DFT results

- C14H12Br2O2 [C2/c]: r²SCAN+rVV10 shifted to the HSE06 gap refractive index (589 nm, nearly ⊥ ab plane) 1.66, refractive index for 589 nm light polarised parallel to the b-axis 1.85, n(589 nm) at 3° from the a axis 1.97
- Tl3YBi2S6 [C2/m]: r²SCAN+rVV10 shifted to the HSE06 gap refractive index for 589 nm light polarised parallel to the b-axis 3.78, refractive index at 54° from [001] at a wavelength of 589 nm 3.78, n(589 nm) at 36° from the a axis 3.81
- UH8C14O6 [C2/m]: r²SCAN+rVV10 shifted to the HSE06 gap n(589 nm) at 47° from the a axis 1.58, refractive index at 30° from [001] at a wavelength of 589 nm 1.97, refractive index for 589 nm light polarised parallel to the b-axis 2.33
- InSnTe3 [P-31m]: r²SCAN+rVV10 shifted to the HSE06 gap ordinary refractive index at 589 nm 4.96, index of refraction for c-polarized light (589 nm) 3.12
- TmCd2SbO6 [R3]: r²SCAN shifted to the HSE06 gap ordinary refractive index at 589 nm 2.02, index of refraction for c-polarized light (589 nm) 1.98
- Sr4CaAu2O8 [I4/mmm]: r²SCAN shifted to the HSE06 gap ordinary refractive index at 589 nm 2.24, index of refraction for c-polarized light (589 nm) 1.98
- Ba3Bi2RuO9 [P-1]: r²SCAN shifted to the HSE06 gap n(589 nm) at 7° from the a axis 2.85, refractive index (589 nm, nearly ⊥ ab plane) 2.95, refractive index at 589 nm for light polarized at 8° to b 3.12
- Tl2AgVCl6 [C2/m]: r²SCAN+U+rVV10 shifted to the HSE06 gap n(589 nm) at 4° from the a axis 2.02, refractive index for 589 nm light polarised parallel to the b-axis 2.02, refractive index (589 nm, nearly ⊥ ab plane) 2.08
- BiScTe3 [R3m]: r²SCAN+rVV10 shifted to the HSE06 gap ordinary refractive index at 589 nm 5.03, index of refraction for c-polarized light (589 nm) 5.33
- C8H24Cl4N2Pb [Cmc21]: r²SCAN shifted to the HSE06 gap with spin–orbit coupling refractive index na at 589 nm 1.72, refractive index for 589 nm light polarised parallel to the b-axis 1.78, index of refraction for c-polarized light (589 nm) 1.77
- NiNb3(PO4)6 [P1]: r²SCAN+U shifted to the HSE06 gap refractive index at 589 nm for light polarized at 49° to b 1.86, n(589 nm) at 27° from the a axis 2.14, refractive index at 27° from [001] at a wavelength of 589 nm 2.23
- C6H20CuMnO16 [P-1]: r²SCAN+U+rVV10 shifted to the HSE06 gap refractive index at 43° from [001] at a wavelength of 589 nm 1.48, n(589 nm) at 41° from the a axis 1.61, refractive index at 589 nm for light polarized at 41° to b 1.66
- Ba2TeSe [P4/mmm]: r²SCAN+rVV10 shifted to the HSE06 gap ordinary refractive index at 589 nm 2.45, index of refraction for c-polarized light (589 nm) 2.44
- C6H20N2S6 [P2/c]: r²SCAN+rVV10 shifted to the HSE06 gap refractive index for 589 nm light polarised parallel to the b-axis 1.78, refractive index at 8° from [001] at a wavelength of 589 nm 1.83, index of refraction at 589 nm approximately perpendicular to the bc-plane 2.23
- K4AsBr [I41/amd]: r²SCAN+rVV10 shifted to the HSE06 gap ordinary refractive index at 589 nm 2.65, index of refraction for c-polarized light (589 nm) 2.26
- (NH4)2S2O8 [P21/c]: r²SCAN+rVV10 shifted to the HSE06 gap refractive index for 589 nm light polarised parallel to the b-axis 1.55, refractive index at 60° from [001] at a wavelength of 589 nm 1.56, n(589 nm) at 23° from the a axis 1.66; vs measured: refractive index 1.5016 (monoclinic, at 589 nm, anisotropic crystal)